DFT results

BaMg₆Ga₄ (P6̄m2, hexagonal), neutral missing Ga atom (9-fold site), periodic cell with 33 atoms by MS1 -> electronic density of states near the Fermi level (within about 0.4 eV) 0.363 states/eV per atom
Ba3ZrFe2O9 (P-3m1) by GGA-PBEsol -> maximum spin magnetic moment on a single atom 2.879 μB